Calculated properties

Pd2Zn4GaAl (P-6m2) was studied in DFT (r2SCAN), where its G equals 47.1 GPa, its elastic modulus equals 125 GPa, its Poisson ratio equals 0.33, its ρ equals 7.72 g/cc, its bulk modulus −V(∂P/∂V) equals 118 GPa and its A^U equals 0.35.

triclinic CuCoV4O12 (P1, triclinic) was studied in r2SCAN+U, where its G equals 32.8 GPa, its elastic modulus equals 85.0 GPa, its Poisson ratio equals 0.30, its ρ equals 3.63 g/cc, its bulk modulus −V(∂P/∂V) equals 67.4 GPa and its A^U equals 0.38.

cubic La4Rh7Bi6 (Im-3m, cubic) was studied in DFT (r2SCAN), where its G equals 41.7 GPa, its elastic modulus equals 110 GPa, its Poisson ratio equals 0.32, its ρ equals 10.9 g/cc, its bulk modulus −V(∂P/∂V) equals 104 GPa and its A^U equals 0.08.

Within DFT (r2SCAN), orthorhombic Nd2NCl3 (Pbcn, orthorhombic) is found to have a G of 24.2 GPa, an elastic modulus of 63.4 GPa, a Poisson ratio of 0.31, a ρ of 4.67 g/cc, a bulk modulus −V(∂P/∂V) of 55.7 GPa and an A^U of 1.1.

Within DFT (r2SCAN), orthorhombic Ba2IrPtAl4 (Amm2, orthorhombic) is found to have a G of 30.9 GPa, an elastic modulus of 79.8 GPa, a Poisson ratio of 0.29, a ρ of 6.58 g/cc, a bulk modulus −V(∂P/∂V) of 60.8 GPa and an A^U of 1.7.

Within r2SCAN+U, trigonal NiAu2GaO4 (P-3m1, trigonal) is found to have a G of 57.6 GPa, an elastic modulus of 156 GPa, a Poisson ratio of 0.35, a ρ of 10.3 g/cc, a bulk modulus −V(∂P/∂V) of 167 GPa and an A^U of 1.9.

Within DFT (r2SCAN), tetragonal ScHfZrCu (P4mm, tetragonal) is found to have a G of 45.2 GPa, an elastic modulus of 116 GPa, a Poisson ratio of 0.28, a ρ of 7.74 g/cc, a bulk modulus −V(∂P/∂V) of 89.0 GPa and an A^U of 0.34.

cubic Rb2YNpO6 (Fm-3m, cubic) was studied in DFT (r2SCAN), where its G equals 64.5 GPa, its elastic modulus equals 163 GPa, its Poisson ratio equals 0.26, its ρ equals 6.20 g/cc, its bulk modulus −V(∂P/∂V) equals 113 GPa and its A^U equals 0.33.

cubic Mg3Ni2Sn (Fd-3m, cubic) was studied in DFT (r2SCAN), where its G equals 43.6 GPa, its elastic modulus equals 112 GPa, its Poisson ratio equals 0.28, its ρ equals 5.05 g/cc, its bulk modulus −V(∂P/∂V) equals 85.0 GPa and its A^U equals 0.19.

Within DFT (r2SCAN), monoclinic LaSi5 (C2/m, monoclinic) is found to have a G of 35.9 GPa, an elastic modulus of 89.9 GPa, a Poisson ratio of 0.25, a ρ of 3.69 g/cc, a bulk modulus −V(∂P/∂V) of 54.8 GPa and an A^U of 1.8.

rhombohedral Hf3C2 (R-3m, rhombohedral) was studied in DFT (r2SCAN), where its G equals 79.5 GPa, its elastic modulus equals 207 GPa, its Poisson ratio equals 0.30, its ρ equals 12.5 g/cc, its bulk modulus −V(∂P/∂V) equals 171 GPa and its A^U equals 4.8.

monoclinic V3O5F (Pc, monoclinic) was studied in r2SCAN+U, where its G equals 100 GPa, its elastic modulus equals 260 GPa, its Poisson ratio equals 0.29, its ρ equals 4.55 g/cc, its bulk modulus −V(∂P/∂V) equals 207 GPa and its A^U equals 0.80.

NbMo2Te4Se2 (R3m) was studied in r2SCAN+rVV10, where its G equals 27.1 GPa, its elastic modulus equals 66.3 GPa, its Poisson ratio equals 0.23, its ρ equals 7.19 g/cc, its bulk modulus −V(∂P/∂V) equals 31.8 GPa and its A^U equals 2.7.

Cu3Mn4ThO12 (Im-3) was studied in r2SCAN+U, where its G equals 89.8 GPa, its elastic modulus equals 236 GPa, its Poisson ratio equals 0.31, its ρ equals 6.94 g/cc, its bulk modulus −V(∂P/∂V) equals 212 GPa and its A^U equals 0.14.

Mn6CN2 (P-31m) was studied in DFT (r2SCAN), where its G equals 86.9 GPa, its elastic modulus equals 199 GPa, its Poisson ratio equals 0.14, its ρ equals 6.24 g/cc, its bulk modulus −V(∂P/∂V) equals 93.1 GPa and its A^U equals 0.02.

Within DFT (r2SCAN), tetragonal Ba3In2O5Cl2 (I4/mmm, tetragonal) is found to have a G of 36.0 GPa, an elastic modulus of 92.7 GPa, a Poisson ratio of 0.29, a ρ of 5.79 g/cc, a bulk modulus −V(∂P/∂V) of 68.4 GPa and an A^U of 0.86.

Within DFT (r2SCAN), rhombohedral Mg3Al4 (R-3m, rhombohedral) is found to have a G of 18.6 GPa, an elastic modulus of 49.6 GPa, a Poisson ratio of 0.33, a ρ of 2.23 g/cc, a bulk modulus −V(∂P/∂V) of 46.8 GPa and an A^U of 2.4.

Within DFT (r2SCAN), cubic TaPtGa (F-43m, cubic) is found to have a G of 78.7 GPa, an elastic modulus of 208 GPa, a Poisson ratio of 0.32, a ρ of 13.6 g/cc, a bulk modulus −V(∂P/∂V) of 194 GPa and an A^U of 0.58.

Within DFT (r2SCAN), orthorhombic La2CoCu3 (Pmm2, orthorhombic) is found to have a G of 11.6 GPa, an elastic modulus of 33.0 GPa, a Poisson ratio of 0.42, a ρ of 7.13 g/cc, a bulk modulus −V(∂P/∂V) of 69.0 GPa and an A^U of 5.5.

Within DFT (r2SCAN), monoclinic LaPtO3 (C2/m, monoclinic) is found to have a G of 44.1 GPa, an elastic modulus of 121 GPa, a Poisson ratio of 0.38, a ρ of 9.32 g/cc, a bulk modulus −V(∂P/∂V) of 156 GPa and an A^U of 3.6.

monoclinic La2PtAgZn (P21/m, monoclinic) was studied in DFT (r2SCAN), where its G equals 14.3 GPa, its elastic modulus equals 39.4 GPa, its Poisson ratio equals 0.38, its ρ equals 8.61 g/cc, its bulk modulus −V(∂P/∂V) equals 51.8 GPa and its A^U equals 1.4.

tetragonal Sr5GeSi2 (I4/mcm, tetragonal) was studied in DFT (r2SCAN), where its G equals 23.5 GPa, its elastic modulus equals 57.0 GPa, its Poisson ratio equals 0.22, its ρ equals 3.62 g/cc, its bulk modulus −V(∂P/∂V) equals 33.3 GPa and its A^U equals 0.26.

Within DFT (r2SCAN), tetragonal V2MnPd9 (P4/mmm, tetragonal) is found to have a G of 69.2 GPa, an elastic modulus of 183 GPa, a Poisson ratio of 0.32, a ρ of 10.5 g/cc, a bulk modulus −V(∂P/∂V) of 174 GPa and an A^U of 1.2.

Within DFT (r2SCAN), CaAgP (P-62m) is found to have a G of 44.9 GPa, an elastic modulus of 112 GPa, a Poisson ratio of 0.25, a ρ of 4.98 g/cc, a bulk modulus −V(∂P/∂V) of 73.1 GPa and an A^U of 0.00.

trigonal Ag2MnTi2S6 (P-31m, trigonal) was studied in DFT (r2SCAN), where its G equals 18.1 GPa, its elastic modulus equals 49.6 GPa, its Poisson ratio equals 0.37, its ρ equals 4.41 g/cc, its bulk modulus −V(∂P/∂V) equals 60.9 GPa and its A^U equals 3.7.

Within DFT (r2SCAN), Mg4Ir2InSn (P-6m2) is found to have a G of 36.0 GPa, an elastic modulus of 96.3 GPa, a Poisson ratio of 0.34, a ρ of 7.74 g/cc, a bulk modulus −V(∂P/∂V) of 95.8 GPa and an A^U of 0.55.

Within DFT (r2SCAN), tetragonal SrY4Pd5 (P4/mmm, tetragonal) is found to have a G of 29.8 GPa, an elastic modulus of 79.4 GPa, a Poisson ratio of 0.33, a ρ of 7.28 g/cc, a bulk modulus −V(∂P/∂V) of 79.8 GPa and an A^U of 0.15.

CaNiP2O7 (P21/c) was studied in r2SCAN+U, where its G equals 57.6 GPa, its elastic modulus equals 148 GPa, its Poisson ratio equals 0.28, its ρ equals 3.59 g/cc, its bulk modulus −V(∂P/∂V) equals 112 GPa and its A^U equals 0.78.

Within DFT (r2SCAN), monoclinic La2CuPtO6 (P21/m, monoclinic) is found to have a G of 62.6 GPa, an elastic modulus of 166 GPa, a Poisson ratio of 0.33, a ρ of 8.36 g/cc, a bulk modulus −V(∂P/∂V) of 157 GPa and an A^U of 0.68.

Sc2Pd4CuSn (R-3m) was studied in DFT (r2SCAN), where its G equals 23.7 GPa, its elastic modulus equals 67.2 GPa, its Poisson ratio equals 0.42, its ρ equals 8.83 g/cc, its bulk modulus −V(∂P/∂V) equals 139 GPa and its A^U equals 29.

Within r2SCAN+rVV10, tetragonal Ca3BiTe4 (I4/mmm, tetragonal) is found to have a G of 21.4 GPa, an elastic modulus of 55.4 GPa, a Poisson ratio of 0.29, a ρ of 5.33 g/cc, a bulk modulus −V(∂P/∂V) of 44.5 GPa and an A^U of 1.9.

Within DFT (r2SCAN), cubic CuMgCr4Se8 (F-43m, cubic) is found to have a G of 22.7 GPa, an elastic modulus of 61.7 GPa, a Poisson ratio of 0.36, a ρ of 5.24 g/cc, a bulk modulus −V(∂P/∂V) of 74.2 GPa and an A^U of 0.03.